DFT results

Crystal & Symmetry & Functional & Remark & Total magnetic moment per atom [μB per atom] \\
\hline
thallium nickel selenide (TlNi$_2$Se$_2$) & I4/mmm & r2SCAN & - & 0.00 \\
Ba$_3$LiO$_{20}$ScSi$_4$TeZn$_4$ & C2 & r2SCAN & - & 0.00 \\
La2HfO5 & Pnma & r2SCAN & - & 0.00 \\
K3La(PO4)2 & P21/m & r²SCAN+rVV10 & - & 0.00 \\
thorium cobalt silicide (ThCo$_3$Si$_2$) & P6/mmm & r2SCAN & the magnetic order is undecided & 0.00 \\
sodium rhodium arsenide (NaRh$_4$As$_3$) & P4/mmm & r2SCAN & - & 0.00 \\
IrO$_{16}$Si$_7$ & C2 & r²SCAN0 & the magnetic order is undecided & 0.12 \\
lithium zirconium nitride (LiZr$_2$N$_3$) & Immm & r2SCAN & - & 0.00 \\
Ag2GeSeS2 & Imm2 & r²SCAN+rVV10 & - & 0.00 \\
ordered Mg$_{1.5}$Hg$_{0.5}$Ag & P4/mmm & r²SCAN+rVV10 & - & 0.00 \\
Nb2Be3Si & Fmmm & LAK & - & 0.00 \\
BiSb$_3$Se$_6$ & R3m & HSE06+D3 & - & 0.00 \\